According to DD-RSH-CAM, Na in an interstitial position in ZnTe has a dNN(Na–Zn) at q = +1 of 2.81 angstrom.